Simulation summary

1. tetragonal vanadium cobalt germanide VCo6Ge (No. 123), -1.5% biaxial strain in the (001) plane: BLYP net magnetization 0.58 μB/atom
2. tetragonal Zn3S2Se (No. 115): PBEsol average electron effective mass 0.14 m_e
3. rhombohedral Pb2STe (No. 160), -1% biaxial strain in the (0001) plane: r2SCAN average electron effective mass 0.16 m_e
4. TiCo2Ge (Pm-3m): SOGGA net magnetization 0.43 μB/atom [experiment: TiCo2Ge (phase not stated): saturation moment per atom = 0.485 μB (5 K, SQUID magnetometry)]